{"compound": "Ca4SrS5", "space_group": "C2/m", "system": "(110) facet, 11.4 Å thin film", "method": "r2SCAN+D3(BJ)", "computed E_g [eV]": 2.44}